Calculations on aluminium nitride (space group #225) (+2% strain along [111], no Poisson relaxation) with PBE+D3 yield an energy relative to the unstrained cell of 6.739 meV/atom and a uniaxial stress, positive in tension of 13.30 GPa.

With revPBE, we obtain for HfSn3O8 (space group Cm) a computed band gap of 1.96 eV.